Calculated properties

the gas-phase silylation IrCl(CO)3 + SiH4 → Ir(SiH3)(CO)3 + HCl; ωB97M-V//ωB97X-D3(BJ) (remark: not checked against measurements); transition-state enthalpy at 298 K (relative to the separated reactants, singlet path, step 2 of 2) 64.4 kJ/mol
free-standing HfO<sub>2</sub> slab (parent phase: monoclinic P21/c, orientation: (-101), cation layers: 8), NH<sub>3</sub> uptake: 3 per 35 Å² per face; r²SCAN+rVV10 (remark: not checked against measurements; some molecules are loosely bound and turn easily; sensitive to the arrangement of H); magnitude of the difference between its faces' vacuum levels 0.51 eV; change in ionisation energy from the bare film (from the bulk band edge, mean of both faces) -2.63 eV
clean tungsten (110) surface, ordered monolayer of the carboxylic acid C9H18O2 (R-COOH → RCOO* + ½ H2, R = octyl), 4.72 molecules/nm², 1 per cell; optB88-vdW on rev-vdW-DF2 geometries (remark: not checked against measurements); reaction energy per molecule (from the uncoated surface and the gas, negative if favourable) -3.13 eV
amorphous Al<sub>2</sub>O<sub>3</sub> surface with an OH density of 7.2 nm⁻², reaction O-H* + AlMe2(OiPr) → O-AlMe2* + iPrOH (AlMe2(OiPr) = isopropoxodimethylaluminium), 1.11 nm² of surface per supercell; ωB97M-V//r²SCAN+rVV10 (remark: not checked against measurements; includes a surface proton's move; one patch of a glass that a learned potential made; the slab has a lower form); reaction energy (from the separated reactants to the adsorbed products) -2.36 eV; reaction energy (from the separated reactants to the separated products) -1.80 eV; desorption energy of the gaseous product 0.56 eV
InGaZnO<sub>4</sub> with an amorphous structure, O atom (bonded to 2 In and 2 Ga; 3.83 Å from the defect) at interstitial H (charge -1; as H on metal; nearest metals Ga at 1.8 Å, In at 1.9 Å, Ga at 2.7 Å, Zn at 3.0 Å and In at 3.1 Å); r2SCAN meta-GGA (remark: such values missed their lab check; a learned potential made the glass; usually not the lowest form at this charge); quadrupole coupling C_Q of ¹⁷O -2.90 MHz; field-gradient asymmetry η 0.86
hydroxylated wurtzite ZnO(0001), with 5.6 bridging OH per nm², band of the antisymmetric Si-C stretch of CH3 bonded to Si (mixed with the rock of CH3 bonded to Si; one mode per cell) at the reacting site after the step O-H* + SiMe3(NMe2) → O-SiMe3* + HNMe2, 1.1 nm² cell; rev-vdW-DF2 (remark: not checked against measurements; the slab has an unscreened polarization field; the product may have lower forms); infrared intensity (per cell, field normal to the surface) 0.3 km/mol
the reaction H2O* + I* → HI* + OH* on Cu(111); harmonic transition-state theory on optB88-vdW//rev-vdW-DF2 (remark: the same calculation in rev-vdW-DF2 missed its lab check on barriers); log10 of the forward rate constant in s⁻¹ (200 °C, per site at unit coverages) -3.5; log10 of the forward rate constant in s⁻¹ (300 °C, per site at unit coverages) -0.8; log10 of the forward rate constant in s⁻¹ (400 °C, per site at unit coverages) 1.2; log10 of the backward rate constant in s⁻¹ (300 °C, per site at unit coverages) 12.3
Al<sub>3</sub>Ta (I4/mmm, tetragonal), Al<sub>i</sub>, Strukturbericht D0_22; RPBE + transition-state theory with r²SCAN vibrations (remark: the same calculation in r2SCAN missed its lab check on diffusion in compounds); log10 of the defect's own diffusion coefficient in cm²/s at 300 °C (in the basal plane) -11.0
beta-CSi, Ca<sub>Si</sub>, q = +1, 2S = 3, no scattering by free electrons or holes; r²SCAN + T-matrix and Boltzmann transport (remark: this method missed its lab check on dopants that give free carriers; the defect's scattering is probably a little low; leaves out scattering by the defect's spin or reorientation; may not be converged in the phonon mesh); threshold defect concentration (lowering the lattice thermal conductivity at 300 K by 10%) 2.2e+18 cm⁻³; threshold defect concentration (lowering the lattice thermal conductivity at 300 K by 50%) 3.6e+19 cm⁻³
wurtzite BeO, (H<sub>i</sub>–H<sub>i</sub>) defect complex, most stable configuration of each charge state; HSE06 hybrid DFT (remark: the pair may not be bound; not checked against measurements); lowest principal value of the elastic dipole (positive if it expands the crystal) (charge -2, Fermi level at the valence band top) 13.6 eV; middle principal value of the elastic dipole (positive if it expands the crystal) (charge -2, Fermi level at the valence band top) 22.3 eV; highest principal value of the elastic dipole (positive if it expands the crystal) (charge -2, Fermi level at the valence band top) 22.3 eV
an isolated pair of neutral As and Rb atoms, lowest electronic state found, the interaction energy over the bare nuclei's repulsion; scalar-relativistic r²SCAN (remark: not checked against measurements); screening function (0.7 Å apart) 0.0244; screening function (0.8 Å apart) 0.0167; screening function (0.9 Å apart) 0.0120; screening function (1 Å apart) 0.00878; screening function (1.1 Å apart) 0.00649; screening function (1.2 Å apart) 0.00477
AuCu3-type LaSn<sub>3</sub>; RPBE (remark: not checked against measurements; the lattice has imaginary phonons at 295 K in one or more functionals); ballistic conductance per area (across the (001) plane) 0.760 ×10¹⁵ S/m²; ballistic conductance per area (across the (110) plane) 0.743 ×10¹⁵ S/m²; ballistic conductance per area (across the (111) plane) 0.739 ×10¹⁵ S/m²; ballistic conductance per area (mean over all planes) 0.752 ×10¹⁵ S/m²
bare Ru(0001) surface, surface Ru atom (bonded to 9 Ru, and to Cl of the adsorbate; level with the adsorbate-free surface's top heavy atom; one of 3 alike) beside reacted SiMe3Cl (split into C3H9Si (on Ru) and Cl (on Ru)), surface coverage 0.99 nm⁻²; r²SCAN ΔSCF on r²SCAN+rVV10 geometries (remark: its lab check passed, but had no case like this; other products may be lower); core-level Ru 3d5/2 binding energy (from the Fermi level, calibrated to one measured line) 279.71 eV; core-level Ru 3d5/2 binding-energy shift (relative to the substrate's own line) -0.28 eV; initial-state part of the Ru 3d5/2 shift (relative to the substrate's own line) -0.21 eV; final-state (screening) part of the Ru 3d5/2 shift (relative to the substrate's own line) -0.07 eV
the gas-phase dissociative ionization e⁻ + TeMe2 → TeMe⁺ + CH3 + 2 e⁻; ωB97M-V//ωB97X-D3(BJ) (remark: not checked against measurements); thermochemical threshold energy at 0 K 10.55 eV
N<sub>2</sub>OSi<sub>2</sub> (Cmc2<sub>1</sub>, orthorhombic), Al<sub>Si</sub>, charge -1, C1 symmetry, atom: the defect's Al, with 1 O and 3 N as neighbours; r2SCAN meta-GGA; on-site force constant (stiffest axis, with all other atoms held) 32.3 eV/Å²; on-site force constant (middle axis, with all other atoms held) 27.2 eV/Å²; on-site force constant (softest axis, with all other atoms held) 25.1 eV/Å²
HfCp(NMe2)3 adsorbed on Si(100)-(2×1), with one OH and one H on each dimer, and every OH on the same side of the row, molecular adsorbate, areal density 0.85 nm⁻²; ωB97M-V//r²SCAN+rVV10 (remark: not checked against measurements); adsorption energy (negative if bound) -1.06 eV